DFT results

Within r2SCAN+rVV10, fluorinated monoclinic ZrO2(-111) (restructured, F-bearing) after a surface uptake of 6.0 HF nm⁻² (A = 1.33 nm² per surface cell) (remark: a rebuilt layer, which a real surface needn't reach) is found to have an initial mean Bader charge of surface O later bonded to 1 added H of -1.30 e, a post-modification mean Bader charge of surface O bound to 1 added H of -1.28 e, a d_bb(O–Zr), mean over intact back bonds, before modification, surface O bonded to 1 added H of 2.087 Å and a mean O–Zr back-bond length after modification, intact back bonds of surface O bonded to 1 added H of 2.180 Å.

vacancy-compensated Sm-doped ZrO2 (monoclinic, P21/c) with 18.8% Sm on cation sites and 4.69% vacancies on O sites (fully relaxed Zr26Sm6O61 supercell, one special quasi-random structure) was studied in HSE06, where its orientationally averaged static dielectric constant, clamped cell equals 19.2, its lowest principal clamped static permittivity ε^S equals 17.0, its second-largest principal static permittivity at constant strain equals 19.8 and its maximum principal value of the clamped static dielectric tensor (constant strain) equals 20.9.